{"compound": "CsNpPuCl6", "space_group": "C2/c", "method": "r²SCAN+rVV10", "NN Np–Cl separation [Å]": 2.74, "NN Pu–Cl separation [Å]": 2.81, "NN Cs–Cl separation [Å]": 3.41}
{"compound": "CuNi2AsO6", "space_group": "R3", "method": "r²SCAN+U", "elastic tensor component C11 [GPa]": 344, "elastic tensor component C12 [GPa]": 151, "elastic tensor component C13 [GPa]": 124, "elastic tensor component C33 [GPa]": 296, "elastic tensor component C44 [GPa]": 83.3, "elastic tensor component C14 [GPa]": 12.5}